First-principles data

Task: estimate the r2SCAN result for cubic ScRh3C [Pm-3m].
Answer: wavelength of the reflectance dip 390 nm and reflectance R(λ_dip) 48 %

Task: estimate the r2SCAN result for orthorhombic Ti2Nb3Al3 [Pmmm].
Answer: heat of formation -0.32 eV atom⁻¹